At the HSE06 on r²SCAN geometries level, an O atom (neighbours In at 2.09 Å (which has 4 O), In at 2.15 Å (5 O), In at 2.20 Å (4 O); 2.6 Å from the defect) at an O vacancy with one H 2.6 Å away (charge 0; as H on metal; the missing O was bonded to 3 In and 1 Zn; the metals nearest to the vacant site are In at 1.8 Å, Zn at 1.9 Å, In at 2.2 Å, In at 2.7 Å and In at 3.4 Å) in In-Zn-O in the amorphous phase (In:Zn at. ratio 2:1) (remark: a learned potential made the glass; the structure isn't a minimum in HSE06; it may ionize in a larger cell; this form is never the stable one in HSE06) shows a s-orbital spin population in the atom's PAW sphere of 0.004 electrons and an on-site p spin magnetisation within the PAW radius of 0.052 electrons.
According to ωB97M-V//ωB97X-D3(BJ), the gas-phase dissociation Ti(MeCp)H3⁻ → TiH3⁻ + MeCp (remark: not checked against measurements; unsure, as CCSD(T) disagrees) has a dissociation energy D_0 of 3.78 eV.
According to rev-vdW-DF2, ZrSSe/SnSe<sub>2</sub> heterobilayer (top/bottom) in AbC/AcB stacking, upper layer Se-Zr-S bottom to top (sites lettered from the bottom, anions in capitals, strained to a common lattice) (remark: not checked against measurements) has an E<sub>v</sub> vs. top-surface vacuum level of -5.883 eV and a CBM vs. vacuum (top surface) of -5.336 eV.
At the LAK on r²SCAN geometries level, an O atom (bonded to 3 In and 1 Ga; 2.48 Å from the defect) at interstitial H (charge +1; as a hydroxyl; nearest metals In at 2.6 Å, In at 2.6 Å, In at 2.8 Å, Ga at 2.8 Å and Ga at 3.0 Å) in In-Ga-O in the amorphous phase (In:Ga at. ratio 2:1) (remark: such values missed their lab check; a learned potential made the glass) shows a ¹⁷O quadrupole coupling C_Q (eQV_zz/h) of -2.16 MHz.